First-principles data

PdPtNi2GeSi (space group P4mm), -2.4% uniaxial strain along [110] by r2SCAN meta-GGA (remark: without LO-TO splitting) → highest phonon wavenumber at q = 0 (without LO–TO splitting) 415 cm-1
MgScNO (space group No. 123), at 5 GPa by PET-OMAD-S (machine-learned potential) (remark: without LO-TO splitting) → highest phonon wavenumber at q = 0 (without LO–TO splitting) 560 cm-1
SrLaAg2Sb2 (space group No. 164), on the lattice of SrLaPd2Sb2 by SevenNet-l3i5 (machine-learned potential) (remark: without LO-TO splitting) → highest phonon wavenumber at q = 0 (without LO–TO splitting) 164 cm-1
Cr2MoVN4 (space group P3m1), +1.6% biaxial strain in the (0001) plane by r2SCAN meta-GGA (remark: without LO-TO splitting) → highest phonon wavenumber at q = 0 (without LO–TO splitting) 625 cm-1
CdHgSTe (space group No. 160), -2.4% biaxial strain in the (10-10) plane by DFT (PBEsol) (remark: without LO-TO splitting) → highest phonon wavenumber at q = 0 (without LO–TO splitting) 287 cm-1
SnB2TiS6 (space group No. 148), -0.5% biaxial strain in the (0001) plane by DFT (PBEsol) (remark: without LO-TO splitting) → highest phonon wavenumber at q = 0 (without LO–TO splitting) 818 cm-1
Sc2SnGeO7 (space group No. 8) by r2SCAN meta-GGA (remark: without LO-TO splitting) → highest phonon wavenumber at q = 0 (without LO–TO splitting) 970 cm-1
Zn4S2SeTe (space group Pm), -1.6% uniaxial strain along [100] by r2SCAN meta-GGA (remark: without LO-TO splitting) → highest phonon wavenumber at q = 0 (without LO–TO splitting) 316 cm-1
CuAgZnGeS4 (space group I-4), +3.38% shear strain between [110] and [001] by HISS (remark: without LO-TO splitting) → highest phonon wavenumber at q = 0 (without LO–TO splitting) 400 cm-1
ZnSiAs2 (space group R3m) by DFT (PBEsol) (remark: without LO-TO splitting) → highest phonon wavenumber at q = 0 (without LO–TO splitting) 426 cm-1
In3BP4 (space group R3m), on the lattice of Ga3BP4 by PET-MAD-S 1.6 (machine-learned potential) (remark: without LO-TO splitting) → highest phonon wavenumber at q = 0 (without LO–TO splitting) 844 cm-1
InGa4As5 (space group No. 119), on the lattice of InGa4P5 by DFT (PBEsol) (remark: without LO-TO splitting) → highest phonon wavenumber at q = 0 (without LO–TO splitting) 303 cm-1